Simulation summary

Within RPBE ΔSCF on r2SCAN+rVV10 geometries, a C atom (in C6H18HfN3; bonded to 3 H and N; C-N 1.45 Å) of the adsorbed product of the step Hf(NMe2)4 → Hf(NMe2)3* + NMe2* on pristine rhodium (111) substrate (coverage 1.01 × 10¹⁴ cm⁻²) (remark: not checked against measurements; the product may have lower forms; the hole is probably overscreened in this small cell) is found to have a BE(C 1s) + Φ(adsorbate-free surface) − BE(C 1s, C bonded to 3 H and N in Hf(NMe2)4 gas) of -0.34 eV. Within CCSD(T)//PBE0-D3(BJ), the gas-phase reaction InEt2(hmds) + NH3 → InEt2(NH2) + SiMe3(NHSiMe3) (hmds: bis(trimethylsilyl)amido) (remark: not checked against measurements; the saddle lies below the separated products; the barrier from the reactants' complex may be much higher) is found to have an enthalpy of activation at 298 K (one step, relative to separated reactants) of 2.9 kJ/mol. Within transition-state theory on rev-vdW-DF2//r2SCAN+rVV10, the ligand transfer F* + Al(CH3)3 → CH3* + AlF(CH3)2, which hands CH3 to a top Si atom (originally bonded to 3 O and 1 F) on SiO₂(101) (α-cristobalite) with 4.9 F nm⁻² (periodic surface cell, 1.63 nm² in area) (remark: r2SCAN+rVV10 missed its lab check on barriers; a higher saddle may lie on the way) is found to have a log10 of the rate per empty site in s⁻¹ for gas-phase reactant at 1 Torr crossing the barrier at 150 °C of -3.9, a log10 of the rate per empty site in s⁻¹ for gas-phase reactant at 1 Torr crossing the barrier at 250 °C of -3.3, a log10 of the rate per empty site in s⁻¹ for gas-phase reactant at 1 Torr crossing the barrier at 350 °C of -2.8, a log10 k_ads→TS (s⁻¹) at 150 °C, adsorbed state as reactant of 4.0, a log10 k_ads→TS (s⁻¹) at 250 °C, adsorbed state as reactant of 5.4 and a log10 k_ads→TS (s⁻¹) at 350 °C, adsorbed state as reactant of 6.3. Within r2SCAN-D4//PBE0-D3(BJ), the gas-phase reaction SiI3N(C(CH3)(NCH(CH3)2))(CH(CH3)2) → CH3CH(CH3)NC(CH3)NC(CH3)CH3 + SiHI3 (remark: not checked against measurements) is found to have a ΔH_rxn at 298 K of 160.0 kJ/mol. Sc vacancy in Al3Sc (Pm-3m) was studied in r2SCAN + dilute-defect thermodynamics with r2SCAN vibrations (remark: this method missed its lab check on diffusion in compounds), where its base-10 logarithm of the equilibrium number of defects per lattice site at 400 °C in the stoichiometric compound equals -9.8, its log10 of the equilibrium defect concentration per lattice site at 400 °C with 0.2 at.% excess Al equals -2.6 and its log10 of the equilibrium defect concentration per lattice site at 400 °C with 0.2 at.% excess Sc equals -16.7. Within HSE06, the point defect Ruᵢ in h-BN is found to have a shortest Ru–N bond length, q = +2 of 2.19 Å, a shortest Ru–N bond length, q = +1 of 2.23 Å, a shortest Ru–B bond length, q = 0 of 2.33 Å, a shortest Ru–B bond length, q = -1 of 2.11 Å and a shortest Ru–B bond length, q = -2 of 2.01 Å. An O atom (bonded to 2 Hf at 1.97 to 2.01 Å and 1 Ti at 2.04 Å; 2.0 Å into the amorphous HfO2 from the electrode's outer plane) in a stack of a-HfO₂ and a-SiO₂ between two TiN(001) electrodes (+1.7 O/nm²) was studied in LAK ΔSCF on r2SCAN geometries (remark: atoms' shifts narrowly missed their lab check; one small model of the interface; the shift's zero is unsure by a few tenths of an eV), where its ΔBE(O 1s) vs. the mean in amorphous HfO₂ at 3–5.5 Å from the metal equals -0.54 eV. Within r2SCAN on r2SCAN+rVV10 geometries, a C atom (in CO; bonded to O, and to 3 W of the surface) of reacted W(CO)6 (split into C5O5W (on W) and CO (on W)) on pristine tungsten (110) substrate (coverage 0.88 × 10¹⁴ cm⁻²) (remark: other products may be lower) is found to have a net Bader charge of the carbon atom in the ground state of 0.08 e, a final-state partial charge on C from Bader analysis, including the charge of the core hole of -0.52 e and an extra electrons in the adsorbate's Bader volumes with the core hole relative to the ground state (overestimate of charge transfer) of 1.11. Within ωB97M-V//ωB97X-D3(BJ), gaseous Mn(NH2) (name: amidomanganese) (remark: not checked against measurements; a ground state's spin is unsure) is found to have an ionization energy (adiabatic) of 6.95 eV. Within scalar-relativistic Hartree-Fock, the isolated neutral N–Cr diatomic system (lowest-lying state found, measured from the free-atom dissociation limit) (remark: not checked against measurements) is found to have an E_int at R = 0.1 Å of 12045.8 eV, an E_int at R = 0.125 Å of 8415.2 eV, an E_int at R = 0.15 Å of 6152.2 eV, an E_int at R = 0.2 Å of 3547.7 eV, an E_int at R = 0.25 Å of 2197.3 eV and an E_int at R = 0.3 Å of 1447.4 eV. the second intermediate in the aqueous cleavage of the Si-O bond of SiF2-O in the ring SiF2O(SiH2O)2 (a cluster model of strained SiO2) by water (3 further explicit waters, in pure water, associative path; at this point: adduct) was studied in ωB97M-V/SMD//B3LYP-D4, where its Si(central)–O(leaving) Wiberg index equals 0.54, its q_IAO(central Si) equals 1.96 e and its IAO charge on the leaving O equals -1.02 e. the second transition state in the aqueous oxidation of the Si-Si bond of Si(SiH3)(NH2)(OH)-SiH3 (a cluster model of silicon with nitrogen) by peracetic acid (3 further explicit waters, etchant at 1 mol/L, multistep oxidation; at this point: 2 Si-O bonds form, Si-Si breaks and O-O breaks) was studied in B3LYP-D4/C-PCM, where its d(Si–Si) for the bond to the leaving group equals 2.454 Å, its imaginary-mode frequency νi (magnitude) equals 486 cm^-1, its silicon–oxygen separation along the forming bond equals 2.880 Å and its bond angle between the attacking and departing groups equals 98 °. CO on Ni(111) was studied in optB88-vdW//rev-vdW-DF2 (remark: the same calculation in rev-vdW-DF2 missed its lab check), where its E_ads (negative if bound) equals -1.93 eV and its formation energy referenced to gas-phase CH₄, H₂O and H₂ equals 0.70 eV. O-vacancy defect in an a-In-Ga-O film composition of In:Ga = 3:1 (atomic) (180-atom model no. 3) was studied in HISS (remark: a learned potential made the glass; not checked against measurements), where its trap depth below EC of the (+2/0) level, with the energetically preferred site taken for each charge equals 0.01 eV. Within ωB97M-V//r2SCAN+rVV10, the reaction N-H* + SiMe3(NMe2) → N-SiMe3* + HNMe2 (SiMe3(NMe2) = (dimethylamino)trimethylsilane) on amorphous Si₃N₄ film surface with NH₂ and NH site densities of 4.3 and 4.3 nm⁻², respectively (1.16 nm² of surface per supercell) (remark: r2SCAN+rVV10 missed its lab check on barriers; its edge-sharing tetrahedra may be unusually reactive; one patch of a glass that a learned potential made; the slab has a lower form) is found to have a ΔE‡ (from the adsorbed state) of 1.45 eV and an apparent barrier (transition state vs. separated reactants) of 0.66 eV. Within DD-RSH-CAM, interstitial Cl in cubic SrTiO3 (Pm-3m) (remark: a lower state may be missing; the guest may have taken a host atom's site; this method missed its lab check) is found to have a highest thermodynamically stable charge state of 1 e and a q_min (lowest stable charge state) of -1 e. The recoil ejection of H from the surface of Si(100)-(2×1), with one OH and one H on each dimer, and every OH on the same side of the row (outermost H atom with 1 H-O bond to the surface, 5.482 eV recoil along the outward surface normal, 1.18 nm² cell, 0 K, single trajectory) was studied in r2SCAN molecular dynamics, where its H kinetic energy perpendicular to the surface at 1.75 fs equals 3.74 eV, its H kinetic energy perpendicular to the surface at 4.09 fs equals 1.30 eV, its H kinetic energy perpendicular to the surface at 8.78 fs equals 0.32 eV, its H kinetic energy perpendicular to the surface at 16.12 fs equals 0.21 eV and its H kinetic energy perpendicular to the surface at 24.48 fs equals 0.19 eV. The point defect La_C in C (#227) (q = +1, defect density 1×10²⁰ cm⁻³, without phonon-carrier scattering) was studied in HSE06 (partly with r2SCAN force constants) + T-matrix and Boltzmann transport (remark: the same calculation in r2SCAN missed its lab check on dopants that give free carriers; from a small supercell, whose images affect the defect strongly), where its average phonon-defect relaxation rate 1/τ at 4 THz, force-constant change only equals 0.28 ns⁻¹, its average phonon-defect relaxation rate 1/τ at 6 THz, force-constant change only equals 1.5 ns⁻¹, its average phonon-defect relaxation rate 1/τ at 8 THz, force-constant change only equals 5.1 ns⁻¹, its average phonon-defect relaxation rate 1/τ at 12 THz, force-constant change only equals 40 ns⁻¹, its average phonon-defect relaxation rate 1/τ at 16 THz, force-constant change only equals 210 ns⁻¹ and its average phonon-defect relaxation rate 1/τ at 24 THz, force-constant change only equals 150 ns⁻¹. Within r2SCAN + T-matrix and Boltzmann transport, the point defect N_O in rutile O₂Sn (#136) (charge q = 0, spin moment 1 μB, n_def = 1×10²⁰ cm⁻³, orientationally averaged) (remark: this method missed its lab check; leaves out scattering by the defect's spin or reorientation) is found to have a κL reduction at 300 K of 3.3 % and an added lattice thermal resistivity Δ(1/κL) at 300 K of 0.72 m K/kW. Within rev-vdW-DF2, the reaction RuCl2(CO)2* → RuCl2(CO)* + CO* on Ru(0001) is found to have a d(Ru–C) at the transition state for the bond being cleaved of 3.18 Å, a TS imaginary mode frequency with a frozen slab (absolute value) of 117 cm^-1, a net QTAIM charge on the adsorbate in the transition state of -1.19 e and a ΔE_ZPE‡ for the forward reaction of -0.03 eV. tetragonal (P42/nmc) ZrO2 with La on 6.25% of the cation sites and Ta on 6.25% of the cation sites (clamped to the polar phase's (001) plane at -2% biaxial strain, in its own lowest orientation, one quasi-random Zr28La2Ta2O64 cell) was studied in PBEsol (remark: not checked against measurements), where its shortest edge length of the pseudo-cubic unit cell equals 4.984 Å, its intermediate edge length of the pseudocubic cell equals 5.171 Å and its max(apc, bpc, cpc) equals 5.211 Å. the isolated neutral Ar–Y diatomic system (lowest-lying state found, measured from the free-atom dissociation limit) was studied in scalar-relativistic r2SCAN (remark: not checked against measurements), where its E_int at R = 0.25 Å equals 7691.8 eV, its E_int at R = 0.3 Å equals 5043.6 eV, its E_int at R = 0.35 Å equals 3511.7 eV, its E_int at R = 0.4 Å equals 2511.2 eV, its E_int at R = 0.45 Å equals 1785.2 eV and its E_int at R = 0.5 Å equals 1302.5 eV. Within HSE06, Hf_In-Va_Zn in GaInO₄Zn (#10) (Ga and Zn ordered in rows, charge 0, spin 1/2, on the In site with 6 O at a mean 2.19 Å, about C1 symmetry, nucleus: Zn with 4 O at 1.97 to 1.99 Å, 1.99 Å from the atom with the most spin) (remark: this charge is never the stable one; the isotropic part lacks core polarization) is found to have a ⁶⁷Zn Fermi contact parameter a of -15.7 MHz and a b(⁶⁷Zn) (hyperfine convention A∥ = a + 2b) of -1.14 MHz. Within HSE06, defect complex V_O + 2 F near the heterointerface of an amorphous HfO₂ film on amorphous SiO₂ (d_int = 1.2 Å (in a-HfO₂, from interface #1)) (remark: one site in one model; a nearby site is lower; a lower state of another sort isn't counted; a lower structure may be missing; includes a wider rearrangement of the stack; not checked against measurements) is found to have a binding energy (positive if bound) relative to 2 separate atoms of interstitial F 4.7 Å into the amorphous HfO₂, Fermi level at the VBM of amorphous HfO₂ of -3.13 eV and an EB (bound if positive) relative to 2 separate interstitial F atoms at 4.7 Å in a-HfO₂, for EF = E_midgap(a-HfO₂) of 2.50 eV. Within r2SCAN-D4//ωB97X-D3(BJ), the gas-phase reaction HfCp2Cl2 + SiH(OSiH3)3 → Hf(Si(OSiH3)3)CpCl2 + CpH (second reactant: a molecular model of a hydride; surface modeled: silica) (remark: not checked against measurements) is found to have a ΔH‡ (298 K, singlet path, vs. separated reactants) of 222.2 kJ/mol. acetylacetone (enol) adsorbed on fluorinated monoclinic ZrO2(-111), with 18.0 F per nm² (associative (non-dissociative) adsorption at 0.75 nm⁻²) was studied in HSE06-D3//r2SCAN+rVV10 (remark: not checked against measurements; the surface is metastable, as it has a lower form; a bond of the surface opens), where its adsorption energy E_ads (negative = exothermic) equals -1.46 eV. The reaction RuO4 → RuO3* + O* at a full inhibitor layer of ethanol (bound by EtOH → C2H5O* + ½ H2; 6.7 per nm²) on bare TiN(100) surface (1.78 nm² of surface per supercell) was studied in optB88-vdW//r2SCAN+rVV10 (remark: not checked against measurements; a higher saddle may lie on the way; a surface atom is drawn up, over an unknown barrier; from a constrained structure, not a true saddle), where its apparent barrier (transition state vs. separated reactants) equals -2.40 eV and its inhibitor-induced shift in transition-state energy (inhibited minus uninhibited surface, each at its best site) equals 3.67 eV. Cu on In's site in bixbyite In2O3 (Ia-3) (charge +1, spin 3/2, on the In site with 6 O at a mean 2.18 Å, about C1 symmetry, nucleus: Cu with 6 O at 1.99 to 2.08 Å, part of the defect and with the most spin) was studied in r2SCAN on HSE06 geometries (remark: transition-metal guests' couplings missed their lab check; the ground state is unsure; much of the isotropic part may be the PAW potential's error; the orbital term is left out, and may be large), where its A_iso(⁶³Cu) equals -180 MHz. the gas-phase dissociative electron attachment e⁻ + AlCl2(SH) → AlCl2⁻ + SH was studied in ωB97M-V//ωB97X-D3(BJ) (remark: not checked against measurements), where its reaction threshold energy from thermochemistry at 0 K equals 1.61 eV. Va_In-Hᵢ in InP (charge -2, C3v symmetry, local vibrational mode: the highest of 3, mainly a stretch of P-H) was studied in PBEsol at r2SCAN's lattice, where its harmonic vibrational frequency (64-site supercell, single k-point) equals 2227 cm^-1. the second transition state in the aqueous cleavage of the Si-O bond of Si(NH2)2(OH)-OSiH3 (a cluster model of silicon oxynitride) by HF with H3O⁺ (3 further explicit waters, etchant at 1 mol/L, its parts already together, associative path; at this point: 2 H transfers) was studied in B3LYP-D4/C-PCM, where its Si–O(leaving group) distance equals 1.659 Å and its imaginary-mode frequency νi (magnitude) equals 436 cm^-1. Within harmonic transition-state theory on rev-vdW-DF2, *Ta(C₂H₄)Br₄ → *TaBr₄ + *C₂H₄ on the Al-terminated (110) facet of Al₃Ta (remark: this method missed its lab check on barriers) is found to have a log10 of the rate constant of the forward reaction in s⁻¹ at 200 °C of 6.0, a log10 of the rate constant of the forward reaction in s⁻¹ at 300 °C of 7.3, a log10 of the rate constant of the forward reaction in s⁻¹ at 400 °C of 8.3 and a common logarithm of the rate constant of the back reaction in s⁻¹ per site, at 300 °C and unit coverages of 1.4.